| compound | space group | system | functional | remark | result |
|---|---|---|---|---|---|
| 4H-carborundum | P6_3mc | hydrogen-oxygen pair (H_i–O_i), 4H polytype, charge -1, Cs symmetry, local vibrational mode: the 2nd highest of 4 | r2SCAN | the structure may be metastable in r2SCAN | fraction of the mode's kinetic energy localized on the defect's H atom 0.94; angle of the mode eigenvector to the crystallographic c axis at the defect's hydrogen atom 89 degrees |
| hafnium orthosilicate | I4_1/amd | substitutional boron on the silicon site (B_Si), charge -1, D2d symmetry, local vibrational mode: the highest of 3, in a phonon gap | r2SCAN | - | fraction of the mode's kinetic energy localized on the defect's B atom 0.78; angle of the mode eigenvector to the crystallographic c axis at the defect's boron atom 0 degrees |
| corundum (aluminium oxide) | - | carbon-oxygen pair (C_Al–O_i), charge +2, C1 symmetry, local vibrational mode: the 3rd highest of 5, shared by the defect's O and C | r2SCAN | - | fraction of the mode's kinetic energy localized on the defect's C atom 0.60; fraction of the mode's kinetic energy localized on the defect's O atom 0.20; modal KE fraction (O neighbour, 1.40 Å from defect C) 0.04; modal KE fraction (O neighbor, 1.43 Å from defect O) 0.03; angle of the mode eigenvector to the crystallographic c axis at the defect's carbon atom 48 degrees |
| ordered Hf0.5Zr0.5O2 | Pc | yttrium-hydrogen pair (Y_Zr–H_i), polar orthorhombic phase, Hf and Zr in alternate (001) planes, charge -2, C1 symmetry, local vibrational mode: the 3rd highest of 3 | r2SCAN | - | fraction of the mode's kinetic energy localized on the defect's H atom 0.92; modal KE fraction (O neighbour, 2.23 Å from defect H) 0.03; modal KE fraction (O neighbour, 2.28 Å from defect H) 0.02 |
| diamond-cubic Ge | Fd-3m | interstitial H next to interstitial O, at the measured lattice, charge +1, C2 symmetry, local vibrational mode: the 5th highest of 5 | r2SCAN | - | fraction of the mode's kinetic energy localized on the defect's H atom 0.39; normalized kinetic energy distribution (KED) weight of the Ge atom contributing most to the mode out of 4 nearby 0.12; modal KE fraction (nearby Ge, 2nd highest value of 4) 0.12; mode kinetic energy fraction on the 3rd-largest contributor of 4 nearby Ge atoms 0.06; fraction of the mode's kinetic energy on a nearby Ge atom (4th largest contribution among 4 such atoms) 0.06; fraction of the mode's kinetic energy on a Ge atom 1.90 Å from the defect's O atom (larger fraction of 2 such atoms) 0.03 |
| α-quartz SiO2 | P3221 | interstitial O next to interstitial O, charge +1, C1 but nearly C2 symmetry, local vibrational mode: the only one, mainly a stretch of O-O | r2SCAN | - | mode kinetic energy fraction on one of the two defect O atoms 0.50; proportion of the vibrational mode's kinetic energy carried by the other atom of the defect's O pair 0.50; inclination to the c axis of the motion of the other atom of the defect's oxygen pair 27 degrees |
| elemental silicon-I | - | arsenic-boron pair (As_Si–B_Si), charge 0, C3v symmetry, local vibrational mode: the 2nd highest of 2 | r2SCAN | less sure, as it changed much in a smaller cell | fraction of the mode's kinetic energy localized on the defect's B atom 0.46; fraction of the mode's kinetic energy on a Si atom 2.09 Å from the defect's B atom (largest fraction among 3 such atoms) 0.07; 2nd largest fractional contribution to the mode kinetic energy among the 3 Si neighbours 2.09 Å away from the B of the defect 0.06; 3rd largest fractional contribution to the mode kinetic energy among the 3 Si neighbors 2.09 Å away from the B of the defect 0.06; angular deviation from ⟨111⟩ of the motion of the boron atom in the defect 2 degrees |
| m-hafnium dioxide | - | indium-nitrogen pair (In_Hf–N_O), charge +3, at a 3-fold site of O, C1 symmetry, local vibrational mode: the 2nd highest of 2, an asymmetric O-N-O stretch | r2SCAN | - | fraction of the mode's kinetic energy localized on the defect's N atom 0.61; modal KE fraction (O neighbour, 1.38 Å from defect N) 0.22; modal KE fraction (O neighbour, 1.35 Å from defect N) 0.11 |
| hexagonal gallium(III) nitride | - | indium-hydrogen pair (In_Ga–H_i), charge -1, Cs symmetry, local vibrational mode: the 2nd highest of 3 | r2SCAN | - | fraction of the mode's kinetic energy localized on the defect's H atom 0.95; angle of the mode eigenvector to the crystallographic c axis at the defect's hydrogen atom 89 degrees |
| indium gallium zinc oxide | P2/m | magnesium-silicon pair (Mg_Zn–Si_Ga), Ga and Zn ordered in rows, charge +1, C1 symmetry, local vibrational mode: the 4th highest of 4 | r2SCAN | - | KE(O)/KE(mode) for O at 1.66 Å from defect Si (higher ratio of 2 such atoms) 0.26; kinetic energy distribution (KED) fraction for the more weakly contributing of 2 O atoms located 1.66 Å from the defect Si 0.25; fraction of the mode's kinetic energy localized on the defect's Si atom 0.24; modal KE fraction (O neighbour, 1.68 Å from defect Si) 0.10; modal KE fraction (O neighbour, 1.63 Å from defect Si) 0.08 |
| beta-Si3N4 | P63/m | C on Si's site next to interstitial H, charge -3, C1 symmetry, local vibrational mode: the 2nd highest of 3 found about its light atoms, a bend or wag of H across its bond to C | r2SCAN | further local modes may be missing | fraction of the mode's kinetic energy localized on the defect's H atom 0.91; modal KE fraction (N neighbour, 1.51 Å from defect C) 0.04; modal KE fraction (N neighbour, 1.53 Å from defect C) 0.03; angle of the mode eigenvector to the crystallographic c axis at the defect's hydrogen atom 82 degrees |
| h-boron nitride | P6_3/mmc | carbon-hydrogen pair (C_B–H_i), at the measured lattice, charge 0, C3v symmetry, local vibrational mode: the only one, mainly a stretch of C-H | r2SCAN | - | fraction of the mode's kinetic energy localized on the defect's H atom 0.93; fraction of the mode's kinetic energy localized on the defect's C atom 0.07; angle of the mode eigenvector to the crystallographic c axis at the defect's hydrogen atom 0 degrees |
| molybdenite (molybdenum(IV) sulfide) | P6_3/mmc | nitrogen-tantalum pair (N_S–Ta_Mo), 2H polytype, at the measured lattice, charge 0, Cs symmetry, local vibrational mode: the 3rd highest of 4 | r2SCAN | - | fraction of the mode's kinetic energy localized on the defect's N atom 0.93; fractional contribution to the mode kinetic energy from a Mo neighbour 2.00 Å away from the N of the defect 0.03; fractional contribution to the mode kinetic energy from a Mo neighbour 1.99 Å away from the N of the defect 0.02; angle of the mode eigenvector to the crystallographic c axis at the defect's nitrogen atom 87 degrees |
| β-Ga2O3 | C2/m | N on O's site, charge -1, at a 4-fold site of O, Cs symmetry, local vibrational mode: the only one, mainly a stretch of Ga-N | r2SCAN | may lie within the host's longitudinal optical band | fraction of the mode's kinetic energy localized on the defect's N atom 0.74; fractional contribution to the mode kinetic energy from an O atom in the neighbourhood of the defect 0.11; fractional contribution to the mode kinetic energy from a Ga neighbour 1.85 Å away from the N of the defect 0.04 |
| zinc-blende gallium(III) arsenide | - | nitrogen-hydrogen pair (N_As–H_i), charge +1, C3v symmetry, local vibrational mode: the 3rd highest of 4, 2-fold degenerate | r2SCAN | - | fraction of the mode's kinetic energy localized on the defect's N atom 0.85; fraction of the mode's kinetic energy localized on the defect's H atom 0.07; fraction of the mode's kinetic energy on a Ga atom 2.07 Å from the defect's N atom (larger fraction of 2 such atoms) 0.02; kinetic energy fraction of the mode localized on the smaller contributor of the 2 Ga neighbors at 2.07 Å from the defect N 0.02; fractional contribution to the mode kinetic energy from a Ga neighbour 2.08 Å away from the N of the defect 0.02 |